Computed values

* HfN4Nb2Ti [P2/m, #10], +0.5% strain applied along the [001] axis: PBEsol longest distance from Ti to its first shell of neighbours 2.141 Å, mean transverse strain -0.149 %
* TiAlAs [Fdd2]: r2SCAN longest distance from Ti to its first shell of neighbours 2.899 Å
* B27 SiTi: PBE longest distance from Ti to its first shell of neighbours 2.771 Å
* O3SrTi [Imma, #74], biaxially strained by -2.4% in the (001) plane: PBE longest distance from Ti to its first shell of neighbours 1.969 Å, strain normal to the (001) plane 1.541 %
* Ba2O6TiZr [Pmm2, #25], biaxially strained by +3% in the (001) plane: PBE longest distance from Ti to its first shell of neighbours 2.137 Å, strain normal to the (001) plane -2.106 %
* S5Sn2Te3Ti2 [Pm, #6], biaxially strained by +2.4% in the (001) plane: PBE+D3(BJ) longest distance from Ti to its first shell of neighbours 2.516 Å, strain normal to the (001) plane -2.295 %
* HfTi3Si4 [Pm], +1% biaxial strain in the (001) plane: PBEsol longest distance from Ti to its first shell of neighbours 2.808 Å, strain normal to the (001) plane -0.852 %
* Al2CuTi3 [P2/m, #10], biaxially strained by +1% in the (001) plane: PBE longest distance from Ti to its first shell of neighbours 2.889 Å, strain normal to the (001) plane -0.689 %
* Hf2TiNbN4 [Pmn21], +1% biaxial strain in the (001) plane: PBE longest distance from Ti to its first shell of neighbours 2.259 Å, strain normal to the (001) plane -0.538 %
* Ti3GeO8 [Cm], -1.5% biaxial strain in the (100) plane: PBEsol longest distance from Ti to its first shell of neighbours 2.047 Å, strain normal to the (100) plane 2.079 %
* MoN2Ti2V [Imm2, #44], +1% strain applied along the [010] axis: r2SCAN longest distance from Ti to its first shell of neighbours 2.148 Å, mean transverse strain -0.297 %
* O4TiW [Pmn21, #31], biaxially strained by +1% in the (001) plane: r2SCAN longest distance from Ti to its first shell of neighbours 2.052 Å, strain normal to the (001) plane -1.253 %